At the r2SCAN level, Co3ZnGa3 in Pmma shows a crystal density of 8.28 g cm⁻³, an energy relative to competing phases of 24 meV per atom, a cohesive energy of the solid of 3.60 eV/atom and a total DOS at the Fermi energy of 0.26 per eV per atom.

At the PBEsol level, Ti2GeO2 in C2/m shows a magnetic moment per atom of 0.0 μ_B/atom.

At the r2SCAN+U level, Mg4NiMn3O8 in C222 shows a G of 100 GPa and an E-modulus of 251 GPa.

According to r2SCAN+U, Cu3Be2O5 in P-4m2 has a G of 43 GPa and an E-modulus of 121 GPa.